{"formula": "α-cristobalite SiO2(101) with 4.9 single silanols per nm²", "case": "adsorbed product of the step O-H* + B2H6 → O-B2H5* + H2, coverage 0.61 per nm²", "xc": "r2SCAN on r2SCAN+rVV10 geometries", "remark": "the product may have lower forms", "shift of the vacuum level by the adsorbate (relative to the adsorbate-free surface) [eV]": 0.01}